Computed values

According to HISS, interstitial H near the a-Al2O3/a-InGa3Zn2O8 interface (distance to interface 2 = 2.4 Å, in a-Al2O3, CN(O) = 1 at q = +1, CN(Al) = 2 at q = -1) (remark: one site in one model; shallow levels aren't counted) has an only stable charge state within the gap of amorphous InGa3Zn2O8 of 1 e. According to r2SCAN+rVV10, (di-sec-butylamino)silane adsorbed on hydroxylated α-Al2O3(0001), with 15.3 bridging OH per nm² (molecular adsorption, coverage 0.73 nm⁻²) has a closest nonbonded H···H contact between adsorbate and surface of 1.92 Å and a largest change in Si–H bond distance upon adsorption of -0.011 Å. According to DFT-r2SCAN, silicon at the (11-22)[1-100] symmetric tilt grain boundary in hcp ruthenium (A = 0.95 nm² per solute) (remark: this method missed its lab check) has a segregation energy at the most stable site, relative to a substitutional site in bulk Ru (negative = favorable segregation) of -0.33 eV. According to DFT-r2SCAN, a Ga atom (bonded to 4 O; 2.91 Å from the defect) at an O vacancy holding one H (charge +1; as H on metal; the missing O was bonded to 1 In, 1 Ga and 2 Zn; nearest metals Zn at 1.8 Å, Zn at 2.1 Å, In at 2.5 Å, Ga at 2.9 Å and Zn at 3.4 Å) in a-InGaZnO (In:Ga:Zn = 4:2:3) (remark: not checked against measurements; a learned potential made the glass; without the cell's charged background, about 0.2 eV higher per unit of positive charge; with the core hole its sign may differ) has an initial-state Ga 1s core-level binding energy shift relative to the Ga average in the defect-free film of 0.78 eV and a defect-induced initial-state shift in the Ga 1s binding energy of the same atom of 0.25 eV. According to DFT-r2SCAN, CsCl-type CuPd (remark: not checked against measurements) has a Pd s-orbital share of the PDOS at E_F of 3 %, a PDOS_Pd-p(E_F)/ΣPDOS(E_F) of 1 %, a Pd-d fraction of the projected DOS at the Fermi energy of 46 %, a Cu s-orbital share of the PDOS at E_F of 6 %, a PDOS_Cu-p(E_F)/ΣPDOS(E_F) of 1 % and a Cu-d fraction of the projected DOS at the Fermi energy of 42 %. At the a mean-field microkinetic model on optB88-vdW//rev-vdW-DF2 (worse than guessing on published processes) level, thermal atomic layer deposition of CoSi on the Co/Si-terminated CoSi(100) surface using sequential pulses of Co(iPr-DAD)2, SiH4 and H2 (doses: 10 Pa for 2 s then 100 Pa for 10 s then 100 Pa for 10 s, with 5 s purges, iPr-dad: 1,4-diisopropyl-1,4-diazabutadiene) (remark: this model missed its lab check; growth from the precursor alone may be false; the model has no sink for the precursor's carbon, so any that stays limits growth; no growth of CoSi, with solid Si3N4 favoured; that may be false, as this functional puts deposition too far uphill) shows a net number of Co atoms deposited per unit area per cycle at 100 °C of 0.044 atoms/nm² and a net number of Si atoms deposited per unit area per cycle at 100 °C of 0.089 atoms/nm². At the rev-vdW-DF2 level, the reaction Mo(CH2CHCH2)Cp(CO)2* → Mo(CH2CHCH2)Cp(CO)* + CO* on Mo(110) precovered with 11.4 H per nm² (simulation cell of 1.75 nm² in the surface plane) (remark: this method missed its lab check on clean surfaces' barriers; no saddle, as the path falls straight to the products) shows a peak energy of the proposed reaction pathway with respect to the gaseous reactant of -3.17 eV. At the r2SCAN+rVV10 level, the reaction Si-C + H2 → Si-H + H-C of one molecule with one Si-C bond in organosilicate glass (SiCOH) with CH2 as a quarter of its bridges (modelled as Si32C16O48H32) (at one 1.88 Å bond picked as typical, with the attacked Si bonded to 2 O and 2 C, and the leaving C to 2 H and 2 Si at angles of 107°, 108° and 118° to the bond, before the molecule comes) (remark: the glass is a bond-switching model) shows a Bader atomic charge Q of the attacked silicon centre of 3.03 e and a Bader charge on the leaving C atom of -1.46 e. According to DFT-PBEsol, Sc-doped zinc-blende GaN (41.7% of cations replaced) (cell and ions relaxed to zero stress, single Ga28Sc20N48 SQS cell) (remark: not checked against measurements) has an energy relative to the wurtzite phase of 88.4 meV per formula unit. According to transition-state theory on HSE06-D3(BJ)//r2SCAN+rVV10, the reaction [C4H6O2]H* + RuO4 → [C4H6O2]ORuO2(OH)* at a full inhibitor layer of butanoic acid (bound by nPrCOOH + NH2* → C4H7O2* + NH3; 4.3 per nm²) on a-Si3N4 surface bearing 4.3 NH2 groups and 4.3 NH groups per nm² (1.16 nm² surface unit cell, gas-phase pressure of 10 Pa) (remark: not checked against measurements; its edge-sharing tetrahedra may be unusually reactive; its electronic state is in doubt; one patch of a glass that a learned potential made; the slab has a lower form; with estimated vibrations) has a log10(r_net / s⁻¹) per site at 150 °C, competing reactions neglected of -4.8, a log10(r_net / s⁻¹) per site at 250 °C, competing reactions neglected of -3.7 and a log10(r_net / s⁻¹) per site at 350 °C, competing reactions neglected of -2.9. According to harmonic transition-state theory on rev-vdW-DF2, the reaction Al(CH3CH(CH3)O)(CH3)2* → Al(CH3CH(CH3)O)(CH3)* + CH3* on Al-terminated Al3Ti(110) (remark: this method missed its lab check on barriers; no saddle, as the path falls straight to the products; a reactant or product has no intact minimum) has a log10 of the reverse rate coefficient in s⁻¹ per surface site at 300 °C, for unit coverages of the reacting species of 11.3. According to DFT (LDA), perovskite BaSnO3 ((001) film at -3% biaxial strain, space group I4/mcm) (remark: not checked against measurements) has a calculated bandgap of 1.77 eV. According to B2GP-PLYP-D3(BJ)//ωB97X-D3(BJ), the gas-phase dissociation InMe(SiMe3) → In(SiMe3) + CH3 (remark: not checked against measurements) has a bond dissociation energy at 0 K of 1.34 eV. According to ωB97M-V/SMD//B3LYP-D4 with 12 explicit outer waters, the aqueous half-reaction [Ru(NH3)4(H2O)2]³⁺ + e⁻ ⇌ [Ru(NH3)4(H2O)2]²⁺ (remark: the method's mean absolute error on like measurements is 0.19 V) has a standard reduction potential on the SHE scale of 0.20 V. At the LAK on r2SCAN geometries level, an O atom (bonded to 1 In and 2 Ga; 3.50 Å from the defect) at interstitial H (charge -1; as a hydroxyl; nearest metals Ga at 2.3 Å, Ga at 2.4 Å, Ga at 2.5 Å, In at 2.5 Å and In at 2.8 Å) in a-InGaZnO (In:Ga:Zn = 2:3:1) (remark: such values missed their lab check; a learned potential made the glass; it may ionize in a larger cell; metals trap two of the electrons, and in HSE06 such forms are almost never as stable as charge +1; the sign means little, as η is near 1) shows a nuclear quadrupole coupling constant C_Q of ¹⁷O of 4.76 MHz. According to DFT-r2SCAN, Be on Si's site in diamond cubic Si in Fd-3m (charge -1, C3v but nearly Td symmetry, local vibrational mode: the highest of 2, mainly a stretch of Si-Be, degenerate) has a KE(defect Be)/KE(mode) of 0.78, a kinetic energy fraction of the mode localized on a Si neighbor at 2.20 Å from the defect Be of 0.15, a kinetic energy fraction of the mode localized on the larger contributor of the 2 Si neighbors at 2.22 Å from the defect Be of 0.02, a mode KE fraction on one Si at 2.22 Å from defect Be (lower of 2 values) of 0.02 and an angular deviation from ⟨111⟩ of the motion of the beryllium atom in the defect of 13 degrees. According to r2SCAN-D4/SMD//B3LYP-D4 with no outer waters and a literature proton hydration energy, the aqueous half-reaction [Co(NH3)2(H2O)4]³⁺ + e⁻ ⇌ [Co(NH3)2(H2O)4]²⁺ (remark: the same calculation in ωB97M-V/SMD missed its lab check; the method's mean absolute error on like measurements is 0.26 V) has a standard reduction potential on the SHE scale of 1.23 V. At the r2SCAN on r2SCAN+rVV10 geometries level, a surface Si atom (bonded to 3 Co, and to N of the adsorbate; 0.2 Å above the adsorbate-free surface's top heavy atom) beside intact adsorbed SiMe3(NMe2) on clean CoSi2(111) surface with Si–Co–Si trilayer termination (adsorption density 0.91 nm⁻²) shows a Bader effective charge of silicon in the ground state of 0.80 e and a Bader charge of Si with the core hole (hole charge included) of -0.01 e. According to r2SCAN+rVV10, trisilylamine adsorbed on bare NiAl(110) (molecular adsorption, coverage 1.08 nm⁻²) (remark: at best metastable, as a reacted form is lower in r2SCAN+rVV10) has a minimum nonbonded H(ads)···Al(surf) distance of 2.91 Å and a largest change in Si–N bond distance upon adsorption of 0.013 Å. At the DFT-r2SCAN level, Y-substituted wurtzite AlN (8.33% cation-site substitution) ((0001) layer biaxially strained by +2%, one Al44Y4N48 quasirandom cell, no configurational averaging) (remark: not checked against measurements) shows an ε_⊥(0) relative to c at fixed strain of 8.86 and a static k value along c at fixed strain of 10.79. According to CCSD(T) with measured sublimation enthalpies and rev-vdW-DF2's formation energy of the solid, the reaction TiCpCl3(g) + 3/2 [AlI3]2(g) + 9/2 H2(g) → TiAl(s) + AlCp(g) + AlCl3(g) + 9 HI(g) has a Δ_rH(298 K) of 11.47 eV. According to transition-state theory on r2SCAN+rVV10, the reaction Si-O + HCl → Si-Cl + H-O of one molecule with one Si-O bond in P-doped silica glass (PSG, atomic P/Si = 1/8, Si32P4O74 supercell) (representative scissile bond of 1.63 Å, attacked Si center 4-fold coordinated by O, departing O 2-fold by Si with a bond angle of 156°) (remark: not checked against measurements; the glass is a bond-switching model; may be several orders of magnitude too high; the highest of 3 saddles; rough, as the saddle's unstable mode wasn't resolved; a higher saddle may lie on the way; no tunnelling or back reaction) has a log₁₀ k (k in s⁻¹, from the reactant complex, 25 °C) of -27.9 and a log10 of the reaction rate per bond in s⁻¹ at 25 °C, in equilibrium with the gas at 1 bar of -28.0. According to DFT-PBEsol, randomly distributed Nb vacancies in niobium disilicide in P6222 (c = 3.2/100 per lattice site, or 10% relative to Nb sites only) has a typical Nb–Nb NN distance of 3.21 Å, a typical shortest Nb–Si distance for each Nb atom of 2.60 Å and a typical Si–Si NN distance of 2.55 Å. According to optB86b-vdW, a bilayer of WSSe (Se-W-S from the bottom) on MoSe2 midway between AbA BcB and AbA CaC stacking (stacking written from the bottom layer up, anion sites capitalized, lattice mismatch fully accommodated by strain) (remark: not checked against measurements) has an out-of-plane potential difference (top minus bottom, in vacuum) of -683.9 mV. At the ωB97M-V//ωB97X-D3(BJ) level, gaseous VS (name: vanadium monosulfide) (remark: not checked against measurements; a ground state's spin is unsure; spin-contaminated) shows an adiabatic electron affinity E_ea of 1.36 eV and an E(neutral) − E(anion) at the anion's equilibrium geometry of 1.41 eV. At the PBE0-D3(BJ)/SMD//B3LYP-D4 with 12 explicit outer waters level, the aqueous equilibrium [MoO3(OH)]⁻ + C3H6O3 ⇌ [MoO2(C3H4O3)(OH)(H2O)]⁻ (ligand, in any protonation state: L-lactate) (remark: not checked against measurements, and ωB97M-V/SMD's mean absolute error on binding constants is 1.8 log units) shows a logarithmic equilibrium constant log K at 25 °C of 0.8. At the rev-vdW-DF2 level, the reaction Mo((CH3)3CNH)(NH)* → Mo((CH3)3CNH2)N* on Mo/N-terminated β-Mo2N(001) (remark: this method missed its lab check) shows a transition-state energy relative to the adsorbed reactant of 2.33 eV. At the r2SCAN+rVV10 level, Y-substituted wurtzite GaN (16.7% cation-site substitution) ((0001) layer biaxially strained by -1%, one Ga40Y8N48 quasirandom cell, no configurational averaging) shows a volume per cation of 24.21 Å^3, an axial ratio c/a of 1.627, an internal parameter u averaged over the cell of 0.3785 and a mean in-plane stress (tensile positive) of -3.4 GPa. At the CCSD(T)//ωB97X-D3(BJ) level, gaseous La(SiH3)Cl2 (name: dichloro(silyl)lanthanum) (remark: not checked against measurements) shows a vertical ionization energy of 8.48 eV, an ionization energy (adiabatic) of 7.64 eV, an EA_v of 1.47 eV, an adiabatic electron affinity E_ea of 1.63 eV and an E(neutral) − E(anion) at the anion's equilibrium geometry of 1.71 eV. At the LAK + Boltzmann transport with a constant mean free path level, InAuLi2 in F-43m (DFT-r2SCAN optimised crystal structure) (remark: the same calculation in r2SCAN missed its lab check) shows an apparent carrier concentration from the magnitude of the mean Hall coefficient at 295 K of 9.84 ×10²² cm⁻³ and a μ_H(295 K) per nm of mean free path of 0.648 cm²/(V s). At the transition-state theory on CCSD(T)//PBE0-D3(BJ) level, the gas-phase reaction Mo(NMe2)4 + NH3 → Mo(NH2)(NMe2)3 + HNMe2 (remark: not checked against measurements; the barrier from the reactants' complex may be much higher) shows a log10 of the rate per molecule in s⁻¹ at a co-reactant partial pressure of 100 Pa and 200 °C of -3.3, a log10 of the rate per molecule in s⁻¹ at a co-reactant partial pressure of 100 Pa and 300 °C of -2.3 and a log10 of the rate per molecule in s⁻¹ at a co-reactant partial pressure of 100 Pa and 400 °C of -1.6. According to RPBE//r2SCAN+rVV10, the removal of one surface atom as RuH2(g) on RuAl(110) + 23.9 H/nm² (adsorbed on the bare surface) (lateral cell area of 1.00 nm²) (remark: not checked against measurements; an upper bound; r2SCAN+rVV10's magnetism here may be an artefact) has an E_removal (easiest site found, any ligands from the surface) of 5.16 eV.